Benchmark for CsCl-type HfIr

Lattice constant a. Calculations give 3.263 Å with DFT-r2SCAN. Experiment gives 3.21 Å (CsCl type).